Calculated properties

LDA run on Pt3TeS4Se, I_{S} (site 1 of 2) in a sheet, on 1 of 16 sublattice sites (remark: doubtful) finished: vacuum work function = 4.54 eV
r2SCAN run on orthorhombic Ti5NbAl6 intermetallic [Immm, no. 71], (001) surface plane, slab thickness = 17.8 Å finished: vacuum work function = 4.04 eV
r²SCAN+SOC run on orthorhombic Pt2Cu intermetallic [Cmcm, no. 63], (100) surface plane, slab thickness = 5.6 Å finished: vacuum work function = 5.28 eV
HSE06 run on hexagonal La3Rh2PtSn3 intermetallic [P-62m, no. 189], (10-10) surface plane, slab thickness = 6.5 Å finished: vacuum work function = 2.44 eV
PBEsol run on MnCoB2 [Pmc21], (010) surface, 7.9 Å film finished: vacuum work function = 4.56 eV
LDA run on orthorhombic FeCoPBr [Pmm2, no. 25], 2D sheet, 4-layer stack (remark: doubtful) finished: vacuum work function = 3.57 eV
rVV10 run on monoclinic hafnium tantalum selenide (Hf3Ta2Se10) [C2/m, no. 12], 2D sheet, 2-layer stack finished: vacuum work function = 5.28 eV
MS1 run on BaMnP [P4/nmm], (100) surface, 9.4 Å film finished: vacuum work function = 2.54 eV
N12 run on monoclinic VNi5 intermetallic [C2/m, no. 12], (110) surface plane, slab thickness = 12.5 Å finished: vacuum work function = 4.46 eV
PBEsol run on tetragonal V3Mo2Rh intermetallic [P4/mmm, no. 123], (110) surface plane, slab thickness = 6.4 Å finished: vacuum work function = 4.79 eV
HSE12 run on monoclinic Ir2Sn3 intermetallic [C2/c, no. 15], (100) surface plane, slab thickness = 9.9 Å finished: vacuum work function = 4.28 eV
HSE06 run on tetragonal Zr4PdAu intermetallic [P4/mmm, no. 123], (110) surface plane, slab thickness = 9.3 Å finished: vacuum work function = 3.65 eV
optPBE-vdW run on hexagonal MgCu3Zn2 intermetallic [P6_3/mmc, no. 194], (10-10) surface plane, slab thickness = 10.8 Å finished: vacuum work function = 4.44 eV
r2SCAN run on tetragonal Y2Sc2CSn2 [I4/mmm, no. 139], (100) surface plane, slab thickness = 11.2 Å finished: vacuum work function = 3.47 eV
HSE06 run on AgIn5 intermetallic, film with its surfaces parallel to the (110) planes, film thickness ~9 Å finished: vacuum work function = 4.01 eV
LDA run on orthorhombic V5Ru6Zn intermetallic [Cmmm, no. 65], (010) surface plane, slab thickness = 18.9 Å finished: vacuum work function = 4.80 eV